DFT results

At the r2SCAN+rVV10 level, the reaction O-SnMe3* + NH3 → O-SnMe2(NH2)* + CH4 (co-reactant's ligand exchange; following O-H* + SnMe4 → O-SnMe3* + CH4; the grafted Sn is bonded to one O of the surface) on α-cristobalite SiO<sub>2</sub>(101) at a hydroxyl coverage of 4.9 nm⁻² (one OH per silanol Si) (1.63 nm² cell) shows a highest occupied level of the slab (before the step, relative to vacuum) of -6.98 eV, a lowest unoccupied level of the slab (before the step, relative to vacuum) of -1.23 eV, a highest occupied level of the slab (after the step, with any gaseous product gone, relative to vacuum) of -6.65 eV and a lowest unoccupied level of the slab (after the step, with any gaseous product gone, relative to vacuum) of -1.03 eV.